First-principles data

DFT-HSE06 predicts that a Ta substitutional on Al in aluminium arsenide (q = +2) (remark: from a small supercell, whose images affect the defect strongly) has a distance from Ta to As (the 4 nearest As) of 2.48 Å and a stretching force constant between Ta and As (the 4 nearest As) of 10.2 eV/Å².